DFT results

With GGA-PBE, we obtain for CdZn<sub>2</sub>Te<sub>3</sub> (space group P3m1) a lowest ω<sub>opt</sub>(Γ) (< 0 if imaginary) of 31.11 cm^-1. With AM05, we obtain for ordered Sn<sub>0.25</sub>Si<sub>0.75</sub> (space group R3m) (uniaxial strain ∥ [11-20]: +1.5%) a lowest ω<sub>opt</sub>(Γ) (< 0 if imaginary) of 76.11 cm^-1. Calculations on Lu2NiSi3 (space group P-6m2) with PET-OMat-S (machine-learned potential) yield a lowest ω<sub>opt</sub>(Γ) (< 0 if imaginary) of 90.83 cm^-1. With GGA-PBEsol, we obtain for Li<sub>2</sub>CdSnS<sub>4</sub> (space group Pmn2<sub>1</sub>) (+2.4% equibiaxial strain in (001)) a lowest ω<sub>opt</sub>(Γ) (< 0 if imaginary) of 42.52 cm^-1, an average high-frequency dielectric constant of 5.108 and a n<sub>avg</sub> (long-wavelength limit, mean over directions) of 2.260. Calculations on AlB<sub>5</sub>As<sub>6</sub> (space group P-62m) with rVV10 yield a lowest ω<sub>opt</sub>(Γ) (< 0 if imaginary) of -134.9 cm^-1. Calculations on a 2D slab of bismuth sulphide (Bi<sub>2</sub>S<sub>3</sub>) with GGA-PBE yield a lowest ω<sub>opt</sub>(Γ) (< 0 if imaginary) of 42.95 cm^-1. With GGA-PBE, we obtain for α-titanium (-1% equibiaxial strain in (0001)) a lowest ω<sub>opt</sub>(Γ) (< 0 if imaginary) of 128.5 cm^-1. With PET-MAD-S 1.6 (machine-learned potential), we obtain for KYPt<sub>2</sub>Bi<sub>2</sub> (space group Pmm2) a lowest ω<sub>opt</sub>(Γ) (< 0 if imaginary) of -27.76 cm^-1. With GGA-PBE, we obtain for Li<sub>2</sub>ZrTeO<sub>6</sub> (space group R3) (+1.6% equibiaxial strain in (0001)) a lowest ω<sub>opt</sub>(Γ) (< 0 if imaginary) of 146.8 cm^-1, an average high-frequency dielectric constant of 4.382, a n<sub>avg</sub> (long-wavelength limit, mean over directions) of 2.093 and a signed birefringence (n<sub>ε</sub> − n<sub>ω</sub>) of 0.035. With PET-OMat-S (machine-learned potential), we obtain for AgAuSn<sub>8</sub> (space group C222) a lowest ω<sub>opt</sub>(Γ) (< 0 if imaginary) of 20.74 cm^-1. Calculations on Ru<sub>7</sub>Ir<sub>3</sub> (space group P-6m2) with SevenNet-0 (machine-learned potential) yield a lowest ω<sub>opt</sub>(Γ) (< 0 if imaginary) of 23.33 cm^-1. Calculations on CaCdF<sub>4</sub> (space group P4/mmm) (+1.6% equibiaxial strain in (100)) with GGA-PBEsol yield a lowest ω<sub>opt</sub>(Γ) (< 0 if imaginary) of 111.7 cm^-1. Calculations on BaLi<sub>2</sub> (space group P6/mmm) with PET-OMat-S (machine-learned potential) yield a lowest ω<sub>opt</sub>(Γ) (< 0 if imaginary) of 155.2 cm^-1. With PBE+D3(BJ), we obtain for B<sub>2</sub>NP (space group P-6m2) (pressurized to 2 GPa) a lowest ω<sub>opt</sub>(Γ) (< 0 if imaginary) of -264.5 cm^-1. With MACE-MPA-0 (machine-learned potential), we obtain for ordered Mg<sub>0.5</sub>Zn<sub>0.5</sub>Se (space group P3m1) (uniaxial strain ∥ [1-100]: -1%) a lowest ω<sub>opt</sub>(Γ) (< 0 if imaginary) of 51.05 cm^-1. Calculations on a 2D slab of BiSbSe<sub>3</sub> (biaxially strained in plane by +1%) with DFT-LDA yield a lowest ω<sub>opt</sub>(Γ) (< 0 if imaginary) of 48.89 cm^-1.